Simulation summary

K3CeNp2Te6 [C2/m]
functional: r²SCAN+rVV10
opposite-spin valence band edge below the VBM: 0.91 eV
conduction band edge splitting ΔE<sub>c</sub> between spin channels: 0.33 eV

Rb2CoPdCl6 [R-3m]
functional: r²SCAN+U
opposite-spin valence band edge below the VBM: 0.43 eV
conduction band edge splitting ΔE<sub>c</sub> between spin channels: 2.00 eV

Ba<sub>2</sub>PdCrO<sub>6</sub> [P-3m1, trigonal]
functional: r2SCAN meta-GGA
opposite-spin valence band edge below the VBM: 1.02 eV
conduction band edge splitting ΔE<sub>c</sub> between spin channels: 1.24 eV

(NH<sub>4</sub>)<sub>2</sub>Co(H<sub>2</sub>P<sub>2</sub>O<sub>7</sub>)<sub>2</sub>·2H<sub>2</sub>O [P-1, triclinic]
functional: r²SCAN+U+rVV10
opposite-spin valence band edge below the VBM: 0.45 eV
conduction band edge splitting ΔE<sub>c</sub> between spin channels: 0.82 eV

Ce2O(CN2)2 [C2/c]
functional: r2SCAN meta-GGA
opposite-spin valence band edge below the VBM: 2.31 eV
conduction band edge splitting ΔE<sub>c</sub> between spin channels: 0.55 eV

C<sub>32</sub>H<sub>28</sub>Cu<sub>2</sub>N<sub>4</sub>O<sub>12</sub> [P-1, triclinic]
functional: r²SCAN+rVV10
opposite-spin valence band edge below the VBM: 0.09 eV
conduction band edge splitting ΔE<sub>c</sub> between spin channels: 1.14 eV

Er<sub>7</sub>FeI<sub>12</sub> [R-3, rhombohedral]
functional: r²SCAN+rVV10
opposite-spin valence band edge below the VBM: 0.12 eV
conduction band edge splitting ΔE<sub>c</sub> between spin channels: 0.13 eV

ZnPaF6 [Fm-3m]
functional: r2SCAN meta-GGA
opposite-spin valence band edge below the VBM: 4.41 eV
conduction band edge splitting ΔE<sub>c</sub> between spin channels: 0.32 eV

Rb<sub>2</sub>HgPaCl<sub>6</sub> [R3, rhombohedral]
functional: r²SCAN+rVV10
opposite-spin valence band edge below the VBM: 1.74 eV
conduction band edge splitting ΔE<sub>c</sub> between spin channels: 0.37 eV

Ca4YbO(BO3)3 [Cm]
functional: r2SCAN meta-GGA
opposite-spin valence band edge below the VBM: 0.38 eV
conduction band edge splitting ΔE<sub>c</sub> between spin channels: 3.88 eV

Cs<sub>2</sub>VH<sub>4</sub>F<sub>10</sub> [P2<sub>1</sub>/c, monoclinic]
functional: r²SCAN+U
opposite-spin valence band edge below the VBM: 2.52 eV
conduction band edge splitting ΔE<sub>c</sub> between spin channels: 0.75 eV

C14H13CoNO7 [P-1]
functional: r²SCAN+rVV10
opposite-spin valence band edge below the VBM: 0.84 eV
conduction band edge splitting ΔE<sub>c</sub> between spin channels: 0.03 eV

Mn<sub>3</sub>Cr<sub>2</sub>V(PO<sub>4</sub>)<sub>6</sub> [P1, triclinic]
functional: r²SCAN+U
opposite-spin valence band edge below the VBM: 0.76 eV
conduction band edge splitting ΔE<sub>c</sub> between spin channels: 0.28 eV

MnCrF<sub>5</sub> [C2/c, monoclinic]
functional: r²SCAN+U
opposite-spin valence band edge below the VBM: 2.67 eV
conduction band edge splitting ΔE<sub>c</sub> between spin channels: 1.26 eV

Cr3Ti3Nb2O16 [P1]
functional: r²SCAN+U
opposite-spin valence band edge below the VBM: 1.22 eV
conduction band edge splitting ΔE<sub>c</sub> between spin channels: 1.58 eV

Co<sub>2</sub>CrV<sub>3</sub>(PO<sub>4</sub>)<sub>6</sub> [P1, triclinic]
functional: r²SCAN+U
opposite-spin valence band edge below the VBM: 1.73 eV
conduction band edge splitting ΔE<sub>c</sub> between spin channels: 0.99 eV

Na<sub>2</sub>Cr<sub>2</sub>SbS<sub>6</sub> [C2/m, monoclinic]
functional: r2SCAN meta-GGA
opposite-spin valence band edge below the VBM: 1.08 eV
conduction band edge splitting ΔE<sub>c</sub> between spin channels: 1.27 eV

CeYO<sub>2</sub>S [P3m1, trigonal]
functional: r2SCAN meta-GGA
opposite-spin valence band edge below the VBM: 2.67 eV
conduction band edge splitting ΔE<sub>c</sub> between spin channels: 0.31 eV

BaMnP<sub>2</sub>S<sub>8</sub> [P-3, trigonal]
functional: r2SCAN meta-GGA
opposite-spin valence band edge below the VBM: 0.06 eV
conduction band edge splitting ΔE<sub>c</sub> between spin channels: 0.68 eV

RbAlCrF<sub>6</sub> [Imma, orthorhombic]
functional: r²SCAN+U
opposite-spin valence band edge below the VBM: 4.78 eV
conduction band edge splitting ΔE<sub>c</sub> between spin channels: 1.04 eV

Gd2W3O12 [C2/c]
functional: r2SCAN meta-GGA
opposite-spin valence band edge below the VBM: 0.01 eV
conduction band edge splitting ΔE<sub>c</sub> between spin channels: 0.10 eV

LaRhSbO<sub>6</sub> [P312, trigonal]
functional: r2SCAN meta-GGA
opposite-spin valence band edge below the VBM: 0.24 eV
conduction band edge splitting ΔE<sub>c</sub> between spin channels: 2.14 eV

CaBiCrO5 [P21/c]
functional: r²SCAN+U
opposite-spin valence band edge below the VBM: 1.80 eV
conduction band edge splitting ΔE<sub>c</sub> between spin channels: 0.90 eV

NbVCl<sub>6</sub> [P-31m, trigonal]
functional: r²SCAN+U+rVV10
opposite-spin valence band edge below the VBM: 0.45 eV
conduction band edge splitting ΔE<sub>c</sub> between spin channels: 0.30 eV

KTl<sub>2</sub>CrBr<sub>6</sub> [R-3, rhombohedral]
functional: r²SCAN+U+rVV10
opposite-spin valence band edge below the VBM: 0.23 eV
conduction band edge splitting ΔE<sub>c</sub> between spin channels: 1.49 eV

CaUBr<sub>6</sub> [C2/c, monoclinic]
functional: r²SCAN+rVV10
opposite-spin valence band edge below the VBM: 1.47 eV
conduction band edge splitting ΔE<sub>c</sub> between spin channels: 0.86 eV

ZnRh5S8 [F-43m]
functional: r2SCAN meta-GGA
opposite-spin valence band edge below the VBM: 0.18 eV
conduction band edge splitting ΔE<sub>c</sub> between spin channels: 0.74 eV

CsBe<sub>2</sub>TiF<sub>8</sub> [P-1, triclinic]
functional: r²SCAN+U
opposite-spin valence band edge below the VBM: 3.44 eV
conduction band edge splitting ΔE<sub>c</sub> between spin channels: 0.67 eV

Mg<sub>2</sub>MnMoO<sub>6</sub> [P1, triclinic]
functional: r²SCAN+U
opposite-spin valence band edge below the VBM: 2.00 eV
conduction band edge splitting ΔE<sub>c</sub> between spin channels: 1.20 eV

Cs2SrCo3F12 [C2/m]
functional: r²SCAN+U
opposite-spin valence band edge below the VBM: 0.80 eV
conduction band edge splitting ΔE<sub>c</sub> between spin channels: 0.03 eV

KNiAl2(PO4)3·2H2O [C2/c]
functional: r²SCAN+U
opposite-spin valence band edge below the VBM: 0.08 eV
conduction band edge splitting ΔE<sub>c</sub> between spin channels: 0.84 eV

KSr<sub>2</sub>PuBr<sub>8</sub> [P2/m, monoclinic]
functional: r²SCAN+U
opposite-spin valence band edge below the VBM: 0.68 eV
conduction band edge splitting ΔE<sub>c</sub> between spin channels: 1.72 eV